BLYP predicts that a (010)-oriented monoclinic ordered Zr0.5Ti0.5Si surface [P21/m] (7.4 Å film) has a work function Φ of 3.11 eV.